First-principles data

Task: estimate the PBEsol result for a neutral Mo-on-Ti antisite (next to 4 Mo, 6 Si and 2 Ti) in Ti2TaMoSi4 (Pmm2) (32-atom cell, from the pure elements).
Answer: formation energy E_f 0.9 eV

Task: estimate the LDA result for a sulfur dopant on a nitrogen site in hexagonal GaInSc4N2 (P-6m2, hexagonal) (1 in every 8 substituted).
Answer: mean density of states in a window of roughly ±0.4 eV centred on EF 0.513 states/eV per atom

Task: estimate the LDA result for cubic PtFe3 (Pm-3n, cubic).
Answer: mean density of states in a window of roughly ±0.4 eV centred on EF 1.105 states/eV per atom, spin polarization ratio near the Fermi energy -32.06 % and highest spin moment of any atom 2.546 μ_B
As measured, PtFe3 (Cu3Au type, Pm-3m) has an ordered moment of 2.7 μB (for Fe, 4.2 K, atomically ordered).

Task: estimate the HISS result for trigonal Al2DySi2 (P-3m1, trigonal) (remark: not the ground state).
Answer: mean density of states in a window of roughly ±0.2 eV centred on EF 0.273 states/eV per atom, spin polarization ratio near the Fermi energy 14.63 % and highest spin moment of any atom 5.068 μ_B

Q: What does r2SCAN give for a tetragonal Cu2NiCo2(110) slab (I4mm, tetragonal) (slab thickness = 6.9 Å) (remark: doubtful: it includes the strain energy of another functional's geometry)?
A: The surface energy is 2.1 J/m².

Q: What does r2SCAN+SOC give for hexagonal Ga3CaBa3 (P63/mmc, hexagonal)?
A: The mean density of states in a window of roughly ±0.4 eV centred on EF is 0.551 states/eV per atom.

Q: What does r2SCAN give for monoclinic Ga4SeS3Te2 (Cm, monoclinic) (remark: doubtful)?
A: The electron effective mass m* is 0.41 m₀.

Q: What does HSE06 give for orthorhombic Ga3Ir3Fe3Ti2Hf (Imm2, orthorhombic)?
A: The ΔEf is -0.6 eV per atom.

Q: What does r2SCAN+D3(BJ) give for a zirconium dopant on a titanium site in trigonal Sn3TiS2Se6 (P3m1, trigonal) (1 in every 4 substituted)?
A: The ΔE_sub is -1.0 eV.

Q: What does HSE06 give for triclinic Ni8Pt2FeMn5 (P-1, triclinic)?
A: The net spin moment is 1.8 μB/atom.

Q: What does SevenNet-l3i5 (machine-learned potential) give for Ba3Mg3Au6Zn2Cd (C2)?
A: The compression modulus is 42 GPa.

Q: What does WC give for a monoclinic ZnCa2NAs(010) slab (P21/m, monoclinic) (slab thickness = 5.7 Å)?
A: The electron affinity is 2.3 eV.

Q: What does PBEsol give for a tetragonal Zn4CaSr5(110) slab (P4/mmm, tetragonal) (slab thickness = 10.9 Å)?
A: The work function φ is 2.7 eV.

Q: What does HSE06 give for Fe substituting for Co in TaIrCo4 (F-43m) (1 in 16)?
A: The total magnetization of the cell is 32.64 μ_B and the highest spin moment of any atom is 3.229 μ_B.

Task: estimate the HSE06 result for As substituting for Se in Mg3CdSe4 (P-43m) (1 in 16) (remark: doubtful: a missing or small moment may come from starting with too little spin, or none).
Answer: calculated energy gap between occupied and unoccupied states 0.000 eV

Q: What does r2SCAN+D3(BJ)-ATM give for an orthorhombic In3Mg2Ca3(010) slab (Immm, orthorhombic) (slab thickness = 9.8 Å)?
A: The mean density of states in a window of roughly ±0.2 eV centred on EF is 0.454 states/eV per atom.

Task: estimate the MACE-MPA-0 (machine-learned potential) result for a zirconium dopant on a calcium site in tetragonal AgRhCa2N (P4/mmm, tetragonal) (1 in every 12 substituted).
Answer: ΔE_sub -0.2 eV

Task: estimate the WC result for cubic Ni2As (Fm-3m, cubic).
Answer: mean density of states in a window of roughly ±0.4 eV centred on EF 0.816 states/eV per atom

Q: What does PBEsol give for a tetragonal Ni2PdCo2(110) slab (I4/mmm, tetragonal) (slab thickness = 5.4 Å)?
A: The net spin moment is 1.1 μB/atom.

Q: What does PBEsol give for the neutral silicon vacancy in cubic Ni7Si (Fm-3m, cubic) (32-atom supercell, Ni-rich conditions)?
A: The formation energy E_f is 1.7 eV.

Q: What does rVV10 give for neutral zinc on the cadmium site in monoclinic ZnSnCdO3 (P21/m, monoclinic) (24-atom supercell, referenced to the pure elements)?
A: The formation energy E_f is 0.0 eV.

Q: What does HSE06 give for an antimony dopant on a selenium site in chalcopyrite AlAgSe2 (1 in every 16 substituted)?
A: The calculated maximum gap around the Fermi energy is 0.847 eV, the calculated energy gap between occupied and unoccupied states is 0.847 eV, the total magnetization of the cell is 1 μ_B and the highest spin moment of any atom is 0.283 μ_B.
In the lab, undoped AlAgSe2 (chalcopyrite, I-42d) shows a band gap of 2.55 eV.

Task: estimate the HSE06 result for Zn substituting for Ag (site 4 of 5) in Ag5CuAl4 (Pm) (1 in 20).
Answer: ΔE_sub 0.1 eV

Q: What does r2SCAN give for orthorhombic GaIn3Ti2Ca (Fmm2, orthorhombic)?
A: The ΔEf is -0.4 eV per atom.